Computed values

| crystal | space group | theory | result |
|---|---|---|---|
| orthorhombic MoTaBa2N5 | Cmc21, orthorhombic | r²SCAN | me* along a 0.49 m₀; c-axis electron effective mass 8.4 m₀; electron effective mass along the b axis 21 m₀ |
| orthorhombic InSr3P3 | Pnma, orthorhombic | r2SCAN+rVV10 | electron effective mass along the b axis 0.16 m₀; me* along a 0.73 m₀; c-axis electron effective mass 2.1 m₀ |
| triclinic C16H15NOS | P1, triclinic | r2SCAN+rVV10 | me* at 5° from b 2.0 m₀; electron effective mass at 12° from the normal to the bc plane 2.9 m₀ |
| orthorhombic ScCuSrS3 | Cmcm, orthorhombic | r²SCAN | me* along a 0.47 m₀; electron effective mass along the b axis 1.2 m₀; c-axis electron effective mass 1.4 m₀ |